Computed values

1. Sb2STe2, Bi substituting for Te (site 1 of 4) in a sheet, 1 in 8: DFT (PBEsol) work function φ 4.99 eV
2. (1 0 0)-oriented NbPt2 surface (Immm, orthorhombic), 4.2 Å thick: r2SCAN+SOC work function φ 4.82 eV
3. Hf3NiGe2 (Pnma), (100) surface, 10.6 Å film: HSE06 hybrid DFT work function φ 4.27 eV
4. (0 1 0)-oriented La4Br5Cl surface (C2/m, monoclinic), 6.0 Å thick: WC work function φ 2.48 eV